First-principles data

According to optB88-vdW//rev-vdW-DF2, the reaction HCOOH* → HCO* + OH* on Ru(0001) precovered with 3.1 Me-amd per nm² (1.59 nm² cell, Me-amd: N,N'-dimethylacetamidinate) (remark: the same calculation in rev-vdW-DF2 missed its lab check on clean surfaces' barriers; any barrier to entering the layer is left out) has a transition-state energy relative to the gas-phase reactant of -0.04 eV. At the optB88-vdW//rev-vdW-DF2 level, the reaction Mo(CH2CHCH2)Cp(CO)2* → Mo(cyclo[CCHCHCHCH])(CH2CHCH2)(CO)2* + H* on Mo(321) (remark: the same calculation in rev-vdW-DF2 missed its lab check) shows a transition-state energy relative to the gas-phase reactant of -4.16 eV. According to optB88-vdW//rev-vdW-DF2, CH$_3$OH* dissociation to CH$_2$OH* and H* on Rh(111) with 1.9 preadsorbed methylcyclopentadienyl groups per nm² (slab area 1.57 × 10⁻¹⁴ cm² per cell) (remark: the same calculation in rev-vdW-DF2 missed its lab check on clean surfaces' barriers; any barrier to entering the layer is left out) has a transition-state energy relative to the gas-phase reactant of 0.13 eV. At the optB88-vdW//rev-vdW-DF2 level, (CH₃)₂NNH₂* → N(CH₃)₂* + NH₂* on PF₃/Ir(111) (PF₃ precoverage = 2.9 nm⁻²) (1.03 nm² surface supercell) (remark: the same calculation in rev-vdW-DF2 missed its lab check on clean surfaces' barriers; any barrier to entering the layer is left out) shows a transition-state energy relative to the gas-phase reactant of -1.84 eV.